Calculated properties

[PBEsol] Cu7AgO4 in C2/m, +3% (001) biaxial strain: harmonic average of the effective mass of holes over crystal directions = 0.875 m0, total energy per atom referenced to zero strain = 3.073 meV atom⁻¹, average in-plane normal stress (+ tensile, − compressive) = 1.282 GPa
[mBJ] MgZnO2 in Ima2: harmonic average of the effective mass of holes over crystal directions = 1.361 m0
[r2SCAN] GaAlAsSb in R3m: harmonic average of the effective mass of holes over crystal directions = 0.149 m0
[r2SCAN+rVV10] Mg4Ga2O7 in P63/mmc, at 16 GPa (remark: doubtful): harmonic average of the effective mass of holes over crystal directions = 2.513 m0
[WC] Al3Sb2As in P3m1: harmonic average of the effective mass of holes over crystal directions = 0.178 m0
[PBEsol] GeSi2O6 in C222, under an applied pressure of 12 GPa (remark: doubtful): harmonic average of the effective mass of holes over crystal directions = 2.156 m0
[LDA] ordered Ga0.25Al0.75As in Cm, [001]–[010] shear strain: +3%: harmonic average of the effective mass of holes over crystal directions = 0.225 m0, total energy per atom referenced to zero strain = 2.606 meV atom⁻¹, τ = 1.241 GPa
[PBE] ordered Ga0.6Al0.4Sb0.4As0.6 in Imm2: harmonic average of the effective mass of holes over crystal directions = 0.258 m0
[PBEsol+U] HfMg2SiO6 in R3 (remark: doubtful): harmonic average of the effective mass of holes over crystal directions = 2.977 m0
[LDA] TiZrSnS6, isolated sheet: harmonic average of the effective mass of holes over crystal directions = 0.225 m0
[PBEsol] SnZrHfO6 in P3m1, under an applied pressure of 15 GPa: harmonic average of the effective mass of holes over crystal directions = 0.956 m0
[SCAN] wurtzite BP in P63mc, -1% (0001) biaxial strain: harmonic average of the effective mass of holes over crystal directions = 0.358 m0, total energy per atom referenced to zero strain = 3.772 meV atom⁻¹, average in-plane normal stress (+ tensile, − compressive) = -5.218 GPa